Simulation summary

When anatase TiO2 with 1 Gd for Ti and 1 F for O in 8 formula units (lowest arrangement found, stress-free, space group Cm, the ideal anatase cell's axes a ≤ b) is calculated with LDA (remark: the same calculation in PBEsol on the r2SCAN+rVV10 structure missed its lab check), the optical dielectric constant along the a axis is 5.77, the clamped-ion permittivity along the b axis is 6.27 and the ε∞ along c is 5.70.
We ran PBEsol on the 4-formula-unit SrTiO3 perovskite supercell with 1 Hf substituted for Ti (epitaxial (110) film, +2% in-plane biaxial strain, P1 symmetry, axes apc ≤ bpc) (remark: the same calculation in PBEsol on the r2SCAN+rVV10 structure missed its lab check; for one orientation of the dopants) and found that its optical dielectric constant along the a axis is 5.46, its clamped-ion permittivity along the b axis is 5.48 and its ε∞ along c is 5.31.
We ran LDA on r-TiO2 (rutile phase) ((001) film, +1% biaxial strain, space group P42/mnm, ideal rutile axes with a ≤ b) (remark: the same calculation in PBEsol on the r2SCAN+rVV10 structure missed its lab check) and found that its optical dielectric constant along the a axis is 7.33, its clamped-ion permittivity along the b axis is 7.33 and its ε∞ along c is 8.94.
We ran PBEsol on r2SCAN+rVV10 geometries on anatase TiO2 with 1 Ca for Ti and 2 F for O in 8 formula units (lowest arrangement found, stress-free, space group P-42m, the ideal anatase cell's axes a ≤ b) (remark: this method missed its lab check) and found that its optical dielectric constant along the a axis is 5.59, its clamped-ion permittivity along the b axis is 5.59 and its ε∞ along c is 5.26.
We ran PBEsol on r2SCAN+rVV10 geometries on rutile TiO2 ((110) film strained 50% of the way to the lattice of RhO2, space group Ima2, the ideal rutile cell's axes a ≤ b) (remark: this method missed its lab check) and found that its optical dielectric constant along the a axis is 7.55, its clamped-ion permittivity along the b axis is 7.55 and its ε∞ along c is 8.82.
We ran PBEsol on perovskite-phase SrTiO3 ((110) film clamped to the lattice of SrNbO3, space group Cc, pseudocubic axes a ≤ b) (remark: the same calculation in PBEsol on the r2SCAN+rVV10 structure missed its lab check) and found that its optical dielectric constant along the a axis is 5.81, its clamped-ion permittivity along the b axis is 5.81 and its ε∞ along c is 5.51.
When Sc/P co-substituted rutile TiO2 (1 Sc and 1 P per 8 f.u., each replacing one Ti) (stress-free Cm structure, most stable atomic arrangement found, ideal rutile cell setting (a ≤ b)) is calculated with LDA (remark: the same calculation in PBEsol on the r2SCAN+rVV10 structure missed its lab check), the optical dielectric constant along the a axis is 6.16, the clamped-ion permittivity along the b axis is 6.16 and the ε∞ along c is 7.46.
We ran PBEsol on anatase TiO2 with 1 Ga for Ti and 1 interstitial Li in 16 formula units (lowest arrangement found, stress-free, space group C2, the ideal anatase cell's axes a ≤ b) (remark: the same calculation in PBEsol on the r2SCAN+rVV10 structure missed its lab check) and found that its optical dielectric constant along the a axis is 6.61, its clamped-ion permittivity along the b axis is 6.61 and its ε∞ along c is 6.07.